DFT results

r2SCAN+SOC run on Sc2Cr2C3 in C2/m, no. 12 finished: magnetic anisotropy constant = 0.0004 MJ/m³, magnetic anisotropy energy = 0.0001 meV per magnetic atom
r2SCAN with HSE06 band edges run on Cu3VTe3S in R3m, Mg on Cu's site (remark: further charges may be stable) finished: zero phonon line (hole capture at charge -1) = 0.65 eV, relaxation energy (hole capture at charge -1) = 0.06 eV, emission peak if radiative (hole capture at charge -1) = 0.58 eV, emission width at 300 K (hole capture at charge -1) = 0.13 eV
r2SCAN+SOC run on MnNi4Si in C2/m, no. 12 finished: magnetic anisotropy constant = 0.52 MJ/m³, magnetic anisotropy energy = 0.21 meV per magnetic atom
r2SCAN+SOC run on Cr2Pt9Ag in P4/mmm, no. 123 finished: magnetic anisotropy constant = -0.22 MJ/m³, magnetic anisotropy energy = -0.12 meV per magnetic atom